Cu at the Σ7(321)[-111] symmetric tilt GB in fcc Rh, taking the place of rhodium atoms, 3.7 solute atoms per square nanometre | r2SCAN | minimum Cu-Rh distance: 2.42 Å | Bader charge on the copper solute: 0.17 e | increase in normal expansion over the pure, solute-free grain boundary: -0.11 Å